DFT results

[a mean-field microkinetic model on rev-vdW-DF2 (worse than guessing on published processes)] thermal ALD of Al3Sc on Al/Sc-terminated Al3Sc(111) from ScCp2Cl, then Al(CH3)3, doses: 10 Pa for 2 s then 100 Pa for 10 s, with 5 s purges (remark: this model missed its lab check; the model has no sink for the precursor's carbon, so any that stays limits growth; no growth of Al3Sc, with solid C favoured; that may be false, as this functional puts deposition too far uphill): net Al GPC at 100 °C = 0.00 atoms/nm², net Sc GPC at 100 °C = 0.00 atoms/nm², net Al GPC at 200 °C = 0.00 atoms/nm², net Sc GPC at 200 °C = 0.00 atoms/nm²
[a mean-field microkinetic model on rev-vdW-DF2 (worse than guessing on published processes)] thermal ALD of Al3Ti on Al-terminated Al3Ti(110) from Ti(N(CH3)2)2Cl2, then Al(CH3)3, doses: 10 Pa for 2 s then 100 Pa for 10 s, with 5 s purges (remark: this model missed its lab check; growth from the precursor alone may be false; the model has no sink for the precursor's carbon, so any that stays limits growth; saturation is unsure, as dense layers rebuild the surface; no growth of Al3Ti, with solid TiC favoured; that may be false, as this functional puts deposition too far uphill): net Al GPC at 100 °C = 0.00 atoms/nm², net Ti GPC at 100 °C = 0.00 atoms/nm², net Al GPC at 200 °C = 0.00 atoms/nm², net Ti GPC at 200 °C = 0.00 atoms/nm²
[a mean-field microkinetic model on rev-vdW-DF2 (worse than guessing on published processes)] thermal-mode ALD of IrAl, step 1 IrF6, step 2 AlH(CH3)2, on the IrAl(110) growth surface with both Al and Ir in the terminating layer, doses: 10 Pa for 2 s then 100 Pa for 10 s, with 5 s purges (remark: this model missed its lab check; some by-products' volatility is assumed; saturation is unsure, as dense layers rebuild the surface; no growth of IrAl, with solid C favoured; that may be false, as this functional puts deposition too far uphill): net Al GPC at 100 °C = 0.00 atoms/nm², net Ir GPC at 100 °C = 0.0067 atoms/nm²
[a mean-field microkinetic model on rev-vdW-DF2 (worse than guessing on published processes)] thermal atomic layer deposition of RuAl from RuO4 followed by Al(CH3)3 on the Al-terminated RuAl(100) surface, doses: 10 Pa for 2 s then 100 Pa for 10 s, with 5 s purges (remark: this model missed its lab check; saturation is unsure, as dense layers rebuild the surface; no growth of RuAl, with solid Al2O3 favoured; that may be false, as this functional puts deposition too far uphill; the co-reactant alone keeps depositing its own metal): net Al GPC at 400 °C = 0.00 atoms/nm², net Ru GPC at 400 °C = 0.00 atoms/nm²
[a mean-field microkinetic model on rev-vdW-DF2 (worse than guessing on published processes)] thermal ALD of CuAl2 on Al-terminated θ-CuAl2(001) from Cu(P(CH3)3)Cp, then Al(CH3)3, doses: 10 Pa for 2 s then 100 Pa for 10 s, with 5 s purges (remark: this model missed its lab check; the precursor already loosens a ligand as it lands; the model has no sink for the precursor's carbon, so any that stays limits growth; saturation is unsure, as dense layers rebuild the surface; growth, with solid C favoured; the co-reactant alone keeps depositing its own metal): net Al GPC at 400 °C = 3.1 atoms/nm², net Cu GPC at 400 °C = 1.0 atoms/nm²
[a mean-field microkinetic model on r2SCAN+rVV10//rev-vdW-DF2 (worse than guessing on published processes)] thermal-mode ALD of CoAl, step 1 Co(CH2CHCH2)(CO)3, step 2 AlI3, step 3 H2, on the CoAl(110) growth surface with both Al and Co in the terminating layer, doses: 10 Pa for 2 s then 100 Pa for 10 s then 100 Pa for 10 s, with 5 s purges (remark: this model missed its lab check; growth from the precursor alone may be false; the model has no sink for the precursor's carbon, so any that stays limits growth; the slab's lower magnetic state isn't used; no growth of CoAl, with solid Al2O3 favoured; that may be false, as this functional puts deposition too far uphill; not yet steady): net Al GPC at 100 °C = 0.00 atoms/nm², net Co GPC at 100 °C = 0.016 atoms/nm²
[a mean-field microkinetic model on rev-vdW-DF2 (worse than guessing on published processes)] thermal ALD of NiAl on Al/Ni-terminated NiAl(110) from Ni(tmeda)Cl2, then AlH3(N(CH3)3), doses: 10 Pa for 2 s then 100 Pa for 10 s, with 5 s purges, tmeda: tetramethylethylenediamine (remark: this model missed its lab check; the model has no sink for the precursor's carbon, so any that stays limits growth; the cycles deposit an excess of the co-reactant's metal, with solid AlN favoured; the co-reactant alone keeps depositing its own metal): net Al GPC at 200 °C = 1.1e+07 atoms/nm², net Ni GPC at 200 °C = 0.00 atoms/nm², net Al GPC at 300 °C = 1.2e+07 atoms/nm², net Ni GPC at 300 °C = 0.13 atoms/nm²
[a mean-field microkinetic model on rev-vdW-DF2 (worse than guessing on published processes)] thermal-mode ALD of RhAl, step 1 RhCl3, step 2 Al(CH3)3, step 3 H2, on the RhAl(110) growth surface with both Al and Rh in the terminating layer, doses: 10 Pa for 2 s then 100 Pa for 10 s then 100 Pa for 10 s, with 5 s purges (remark: this model missed its lab check; growth from the precursor alone may be false; saturation is unsure, as dense layers rebuild the surface; self-limited growth, off the film's composition; growth may be false, as a reactant would probably just condense): net Al GPC at 100 °C = 0.00 atoms/nm², net Rh GPC at 100 °C = 6.9 atoms/nm²
[a mean-field microkinetic model on RPBE//rev-vdW-DF2 (worse than guessing on published processes)] Al3Ta ALD (thermal, substrate: Al-terminated Al3Ta(110), pulse 1: TaBr5, pulse 2: Al(N(CH3)2)3, pulse 3: H2), doses: 10 Pa for 2 s then 100 Pa for 10 s then 100 Pa for 10 s, with 5 s purges (remark: this model missed its lab check; saturation is unsure, as dense layers rebuild the surface; growth, off the film's composition; the amount may depend on the film's assumed reach; the co-reactant alone keeps depositing its own metal): net Al GPC at 300 °C = 0.85 atoms/nm², net Ta GPC at 300 °C = 1.7 atoms/nm², net Al GPC at 400 °C = 1.1 atoms/nm², net Ta GPC at 400 °C = 2.9 atoms/nm²
[a mean-field microkinetic model on r2SCAN+rVV10//rev-vdW-DF2 (worse than guessing on published processes)] thermal ALD of TiAl on Al-terminated γ-TiAl(110) from TiBr4, then Al(CH3CH(CH2)CH3)3, doses: 10 Pa for 2 s then 100 Pa for 10 s, with 5 s purges (remark: this model missed its lab check; saturation is unsure, as dense layers rebuild the surface; the slab's lower magnetic state isn't used; no growth of TiAl, with solid TiC favoured; that may be false, as this functional puts deposition too far uphill): net Al GPC at 100 °C = 0.00 atoms/nm², net Ti GPC at 100 °C = 0.00 atoms/nm²